{"compound": "TiNbCo4", "space_group": "F-43m", "method": "r2SCAN", "electronic density of states near the Fermi level (within about 0.2 eV) [states/eV per atom]": 1.082, "spin polarization P close to the Fermi level [%]": 30.26, "maximum site-projected spin moment [Bohr magnetons]": 1.511}
{"compound": "ScVSi2", "space_group": "Pmc21", "system": "+4.5% axial strain in the [001] direction", "method": "r2SCAN", "electronic density of states near the Fermi level (within about 0.2 eV) [states/eV per atom]": 0.366}
{"compound": "TaNbCN", "space_group": "P-6m2", "system": "(0001) plane strained biaxially by +2%", "method": "PBEsol", "electronic density of states near the Fermi level (within about 0.2 eV) [states/eV per atom]": 0.514, "strain energy per atom [meV/atom]": 18.67, "average in-plane stress (tensile positive) [GPa]": 13.58}
{"compound": "Co2PtSi6", "space_group": "P-3m1", "method": "PBE", "electronic density of states near the Fermi level (within about 0.2 eV) [states/eV per atom]": 0.258}
{"compound": "HfTa2CN2", "space_group": "P-3m1", "method": "PBEsol", "electronic density of states near the Fermi level (within about 0.2 eV) [states/eV per atom]": 0.346}
{"compound": "TiNi5", "space_group": "F-43m", "system": "fixed ZrNi5 cell", "method": "LDA (VWN)", "electronic density of states near the Fermi level (within about 0.2 eV) [states/eV per atom]": 1.121}
{"compound": "SnGe9", "space_group": "Imm2", "system": "(100) plane strained biaxially by -2%", "method": "PBE", "electronic density of states near the Fermi level (within about 0.2 eV) [states/eV per atom]": 0.032, "strain energy per atom [meV/atom]": 8.404, "average in-plane stress (tensile positive) [GPa]": -2.721}
{"compound": "Ti3VC2N2", "space_group": "R-3m", "system": "+0.8% axial strain in the [0001] direction", "method": "PBE", "electronic density of states near the Fermi level (within about 0.2 eV) [states/eV per atom]": 0.413, "strain energy per atom [meV/atom]": 0.822, "uniaxial stress σ (positive in tension) [GPa]": 3.509}